When Ba3TaO6 (C2/m) is calculated with r²SCAN, the theoretical density is 6.54 g cm⁻³.

We ran r²SCAN on La₂Ir₃AuAs₄ (P4̄m2) and found that its theoretical density is 11.6 g cm⁻³.

We ran r²SCAN+U on NH₅FeP₃O₁₀ (C2/c) and found that its theoretical density is 2.45 g cm⁻³.

When U₆Fe₁₆Si₇C (Fm3̄m) is calculated with r²SCAN, the theoretical density is 9.96 g cm⁻³.